## amorphous InGaZnO4 (cooled at 3 K/ps), In atom (bonded to 6 O at 2.06 to 2.45 Å), defect-free, quenched sample 2
HSE06 on r²SCAN geometries results
remark: such values missed their lab check, which had only other elements; a learned potential made the glass
quadrupole coupling C_Q of ¹¹⁵In: 236 MHz

## clean ruthenium (0001) surface, reaction Hf(NMe2)4 → Hf(NMe2)3* + NMe2* (Hf(NMe2)4 = tetrakis(dimethylamido)hafnium) at a full inhibitor layer of ethanethiol (bound by EtSH → C2H5S* + ½ H2; 6.3 per nm²), less one molecule per cell,, 1.57 nm² supercell, gas pressure 10 Pa
transition-state theory on optB88-vdW//r²SCAN+rVV10 results
remark: not checked against measurements; a structure isn't fully relaxed; from a constrained structure, not a true saddle; the final products' energy is unknown; the inhibitors move aside, over an unknown barrier; with estimated vibrations
log10 of the net rate per site in s⁻¹, ignoring competing reactions (150 °C): -37.1
log10 of the net rate per site in s⁻¹, ignoring competing reactions (250 °C): -31.3
log10 of the net rate per site in s⁻¹, ignoring competing reactions (350 °C): -27.3

## non-crystalline In–Ga–Zn oxide with [In]:[Ga]:[Zn] = 4:2:3, In atom (neighbours O at 2.02, 2.14, 2.19, 2.26 and 2.29 Å; H at 1.94 Å; nearest metal In at 3.07 Å; 1.94 Å from the defect) at an O vacancy holding two H (charge +2; as one H on metal and a hydroxyl; the missing O was bonded to 3 In and 1 Zn; nearest metals In at 2.0 Å, Zn at 2.1 Å, In at 2.3 Å, In at 2.7 Å and Ga at 3.1 Å)
HSE06 on r²SCAN geometries results
remark: such values missed their lab check, which had only other elements; a learned potential made the glass; the sign means little, as η is near 1
quadrupole coupling C_Q of ¹¹⁵In: 226 MHz
field-gradient asymmetry η: 0.95

## second transition state in the aqueous cleavage of the Al-O bond of [Al(OH)3-OSi(OH)3]⁻ (a cluster model of a silicate of Al) by HCl, 3 further explicit waters, etchant at 1 mol/L, its parts already together, a path on which the metal first binds the new group; at this point: Al-O breaks
ωB97M-V/SMD//B3LYP-D4 results
Al-O Wiberg bond order (bond to the leaving group): 0.13
intrinsic atomic orbital charge on the central Al: 1.36 e
intrinsic atomic orbital charge on the leaving O: -0.89 e

## gaseous InI3
HSE06-D3(BJ)//r²SCAN+rVV10 results
remark: only r2SCAN+rVV10 has a lab check's verdict
dimerisation energy (per dimer, negative if bound): -1.17 eV

## gaseous CuH(dmap), name: (1-dimethylamino-2-propoxo)hydridocopper
binary-encounter-Bethe (BEB) theory on Hartree-Fock orbitals with an ωB97M-V threshold results
remark: not checked against measurements; Hartree-Fock's electronic state may differ from DFT's
total electron-impact ionization cross section at 10 eV: 0.150 Å²
total electron-impact ionization cross section at 12 eV: 0.598 Å²
total electron-impact ionization cross section at 15 eV: 1.92 Å²
total electron-impact ionization cross section at 20 eV: 5.45 Å²
total electron-impact ionization cross section at 30 eV: 11.2 Å²
total electron-impact ionization cross section at 50 eV: 16.6 Å²

## 3C-SiC (space group F-43m) with 1.56% of the Si atoms replaced by Ge (7.6×10²⁰ cm⁻³), without spin-orbit coupling, periodic arrangement of neutral dopant atoms, undoped bulk r2SCAN cell dimensions
TASK on r²SCAN geometries results
remark: the same calculation in HSE06 missed its lab check
calculated change in the band gap on doping (between the host-like band edges): 0.005 eV

## fcc Rh(111) junction with an O areal density of 14.2 × 10¹⁸ m⁻² between the two Rh leads, layers listed bottom-up, with close-packed rows aligned and the two leads in twin orientation
r²SCAN + Landauer transport results
remark: this method missed its lab check on sharp joins of pure metals; an idealized interface; it has moments that may be an artifact; a lower structure may exist
specific resistance: 0.660 fΩ m²
mean electron reflection probability: 58.9 %
Landauer conductance per area: 0.8929 ×10¹⁵ S/m²

## alpha-Al2O3 in R-3c, interstitial H, charge +1, C1 symmetry
RPBE at r²SCAN's lattice results
bond length H-O (at the defect): 1.007 Å
distance H···O (to the nearest acceptor that the defect's H faces): 1.706 Å

## AlCl₃ on amorphous SiO₂ with 4.1 OH/nm², non-dissociative adsorption, θ = 0.69 nm⁻²
HSE06-D3//r²SCAN+rVV10 results
remark: the same calculation in r2SCAN+rVV10 missed its lab check; one small patch, and a learned potential made the glass; the surface is metastable, as it has a lower form
adsorption energy (against half a free Al2Cl6 molecule): -1.17 eV

## the gas-phase dissociation GaMe2(CH2Ph) → GaMe2 + CH2Ph
PBE0-D3(BJ)//ωB97X-D3(BJ) results
remark: not checked against measurements
bond dissociation energy at 0 K: 2.63 eV

## Si-O bond breaking by H2O, with assistance from HF, in the water-solvated Si(OH)₂F-OSiH₃ cluster model of SiO₂, associative pathway, 3 additional explicit waters, etchant concentration 1 mol/L
r²SCAN-D4/SMD//B3LYP-D4 results
remark: this method missed its lab check
Gibbs energy barrier at 25 °C (largest rise from the reactants or any minimum reached first): 58.1 kJ/mol
log10 of the Eyring rate per bond in s⁻¹ (25 °C, 1 mol/L of etchant): 2.6

## H-terminated Si(001)-(2×1) except at the reaction site, reaction Cl* + H* → HCl(g) (recombinative desorption) at the two atoms of one dimer (Ge-Cl and Ge-H), in-plane supercell area 2.36 nm²
rev-vdW-DF2//r²SCAN+rVV10 results
remark: not checked against measurements
reaction energy (to the separated products): 1.89 eV
reaction energy (to the adsorbed products, before desorption): 1.60 eV
desorption energy of the gaseous product: 0.29 eV

## gas-phase ion-pair formation e⁻ + HfCp(OMe)2 → Hf(OMe)2⁺ + Cp⁻ + e⁻
r²SCAN-D4//ωB97X-D3(BJ) results
remark: not checked against measurements
thermochemical threshold energy at 0 K: 8.56 eV

## amorphous In-Ga oxide (In:Ga = 1:2), In atom (bonded to 5 O; 3.81 Å from the defect) at an O vacancy (charge +2; the missing O was bonded to 4 In; nearest metals In at 2.0 Å, In at 2.2 Å, In at 2.5 Å, Ga at 3.2 Å and In at 3.5 Å)
r2SCAN results
remark: such values missed their lab check, which had only other elements; a learned potential made the glass; includes a lasting rearrangement of the glass; the sign means little, as η is near 1
quadrupole coupling C_Q of ¹¹⁵In: 202 MHz
field-gradient asymmetry η: 0.93

## reaction CHF₂Br(g) → CHF₂(g) + Br(g)
B2GP-PLYP-D3(BJ)//ωB97X-D3(BJ) results
remark: not checked against measurements
bond dissociation energy at 0 K: 2.84 eV

## polar orthorhombic (Pca21) HfO2 with Ga on 18.8% of the cation sites and compensating vacancies on 4.69% of the O sites, stress-free, one quasi-random Hf26Ga6O61 cell
r²SCAN+rVV10 results
effective coordination number of Ga: 4.7
mean bond length of Ga: 1.938 Å
effective coordination number of Hf: 6.4
mean bond length of Hf: 2.115 Å
effective coordination number of O: 3.2
mean bond length of O: 2.082 Å

## pair of neutral Zn and Ru atoms in vacuum, zero of energy at infinitely separated atoms, lowest electronic state obtained
scalar-relativistic Hartree-Fock results
remark: not checked against measurements
interaction energy (0.7 Å apart): 591.7 eV
interaction energy (0.8 Å apart): 349.6 eV
interaction energy (0.9 Å apart): 217.1 eV
interaction energy (1 Å apart): 138.4 eV
interaction energy (1.1 Å apart): 89.44 eV
interaction energy (1.2 Å apart): 58.62 eV

## electron-impact ion-pair formation from gas-phase TaF₂(NH₂) yielding TaF₂⁺ and NH₂⁻
r²SCAN-D4//ωB97X-D3(BJ) results
remark: not checked against measurements
thermochemical threshold energy at 0 K: 11.78 eV

## 4H-SiC, C-site Ge (Ge_{C}), 4H phase, 1×10²⁰ defects/cm³ on C h sites, +2 charge state, spin moment 2 μB each, excluding scattering by free carriers, isotropic average
PBEsol (partly with r²SCAN force constants) + T-matrix and Boltzmann transport results
remark: the same calculation in r2SCAN missed its lab check on dopants that give free carriers; leaves out scattering by the defect's spin or reorientation; rough, as its electronic state depends on the k-points; the force constants are rough; sensitive to a small gap between the defect's levels
lattice thermal conductivity at 300 K (with only the defect's mass change): 192 W/(m K)

## one H₂ molecule on free-standing single-layer graphene with one O-substituted nanopore (six C atoms of one ring removed, 6 edge C → O)
r²SCAN+rVV10 results
remark: r2SCAN+rVV10 missed its lab check on the few such cases measured
energy relative to the free gas (at the transition state for passing through): 0.024 eV
adsorption energy (in its physisorption well, negative if bound): -0.051 eV
barrier to pass through the sheet from its physisorption well: 0.074 eV

## gas-phase dissociation C7F8 → C7F7 (SMILES F[C](F)c1c(F)c(F)c(F)c(F)c1F) + F, parent molecule: octafluorotoluene
ωB97M-V//ωB97X-D3(BJ) results
remark: not checked against measurements
bond dissociation energy at 0 K: 5.04 eV

## non-crystalline In–Ga–Zn oxide with [In]:[Ga]:[Zn] = 5:1:6, In atom (neighbours O at 2.07, 2.09, 2.13, 2.21 and 2.39 Å; nearest metal In at 3.27 Å; 2.24 Å from the defect) at an O vacancy (charge +1; the missing O was bonded to 4 In; nearest metals In at 1.7 Å, In at 2.2 Å, In at 2.3 Å, In at 2.4 Å and Zn at 3.7 Å)
r2SCAN results
remark: a learned potential made the glass; it may ionize in a larger cell; this form is never the stable one in HSE06
net s spin on the atom (in its PAW sphere): 0.013 electrons
net p spin on the atom (in its PAW sphere): 0.003 electrons
net d spin on the atom (in its PAW sphere): 0.001 electrons

## H-covered Si(110) with one adatom bound to each topmost Si, etch step (*Si)(*SiH)SiF2 + HF(g) → (*SiH)SiF3 + *SiH (HF breaking the Si-Si back bond; once the site has reacted with 1 HF), A_cell = 1.25 nm²
r²SCAN+rVV10 results
remark: this method missed its lab check on barriers; a higher saddle may lie on the way
activation barrier (from the adsorbed state): 1.23 eV
transition-state energy (relative to the separated reactants): 0.93 eV
reverse barrier: 2.91 eV